| compound | symmetry | theory | ε_elec from r2SCAN |
|---|---|---|---|
| PdGa5Al3O14 | P1, no. 1 | r²SCAN | 4.47 |
| lead(II) oxide | P4/nmm, no. 129 | r²SCAN | 5.57 |
| YInSe2 | R-3m, no. 166 | r²SCAN | 8.48 |
| Ca6Ga2As2Se5 | R3m, no. 160 | r²SCAN | 7.42 |
| CaY2Te4 | Pnma | r²SCAN | 6.47 |
| Li2Ba2SrCaSi2N6 | C2/c | r²SCAN | 5.18 |
| Zn5O4F2 | Cm, no. 8 | r²SCAN | 3.56 |
| SrY2Te4 | I-42d, no. 122 | r²SCAN | 9.67 |
| SrLuCuS3 | Cmcm | r²SCAN | 6.05 |
| CsRbBa2Zr2Nb2O12 | P-4m2, no. 115 | r²SCAN | 5.04 |
| TiSn6O8 | F-43m, no. 216 | r²SCAN | 5.08 |
| Na8Ti8S31 | P1 | r²SCAN | 6.35 |
| BeAl2SiAs4 | I-4 | r²SCAN | 8.99 |
| AcZrO2N | Pc, no. 7 | r²SCAN | 5.79 |
| Cs2Cd2O3 | P21/m, no. 11 | r²SCAN | 4.00 |
| Ba2CdAs2 | Pnma, no. 62 | r²SCAN | 9.49 |
| ordered GeTe0.5S1.5 | I-4, no. 82 | r²SCAN | 6.31 |
| Mg12Be12Al3Si22P47 | P1, no. 1 | r²SCAN | 9.27 |
| MgSc8(SH)6Se2S8 | C2, no. 5 | r²SCAN | 5.25 |
| Ca3(PO4)2 | R-3m | r²SCAN | 3.03 |
| Cd6(OH)S5Cl | P21/m | r²SCAN | 4.91 |
| lithium thiogallate | P3m1, no. 156 | r²SCAN | 4.71 |
| SiPSe | C2, no. 5 | r²SCAN | 6.80 |
| LiAcMgN2 | P2/m, no. 10 | r²SCAN | 6.34 |